According to r2SCAN0, Zn₂AgF₅ in Cmcm has a static k value of 7.3.

According to HSEsol, TaCuAg₂Te₄ in P-42m has a static k value of 7.1.